DFT results

monoclinic WTiO4 [#14], (001) face, t_film = 9.9 Å by optB88-vdW (remark: doubtful: it includes the strain energy of another functional's geometry) → surface energy 1.13 J/m2
hexagonal Be3La2As4 [#187] by SCAN → calculated band gap 0.00 eV